DFT results

Within r2SCAN, Hf<sub>6</sub>RhSb<sub>2</sub> in P-62m is found to have a formation energy of -0.62 eV/atom.
Within r2SCAN, RbGaCr<sub>2</sub>O<sub>8</sub> in C2/m is found to have an elastic constant (C46) of 2.4 GPa.
olivine-type NaYGeO<sub>4</sub> was studied in r2SCAN, where its field gradient Vzz (Ge) equals 6.07 ×10²¹ V/m², its field gradient's asymmetry (Ge) equals 0.97, its quadrupole coupling size (Ge) equals 28.8 MHz and its highest NQR line (Ge) equals 4.41 MHz.
Within HSE06, Sr3Pm2PuN6 in C2/m (remark: 4f levels left out) is found to have a calculated band gap of 1.29 eV.